{"compound": "reconstructed m-HfO2(001) (initially bare) with 0.9 per nm² of O→2 Cl substitutions", "system": "recoil ejection of Cl from the surface, kick along the outward normal to the Cl atom, which has 1 Cl-Hf bond to the surface and is outermost, 1.06 nm² cell at 0 K", "method": "r2SCAN molecular dynamics", "remark": "not checked against measurements; the fragment may still share charge with the slab where its flight was stopped", "estimated final outward KE of ejected Cl following a recoil of 6.837 eV [eV]": 0.34}
{"compound": "initially bare Mo(100), then modified (added Cl: 7.6 per nm²)", "system": "recoil ejection of Cl from the surface, kick along the outward normal to the Cl atom, which has 2 Cl-Mo bonds to the surface and is outermost, 0.79 nm² cell at 0 K", "method": "r2SCAN molecular dynamics", "remark": "not checked against measurements", "estimated final outward KE of ejected Cl following a recoil of 4.761 eV [eV]": 0.21, "estimated final outward KE of ejected Cl following a recoil of 6.466 eV [eV]": 1.93}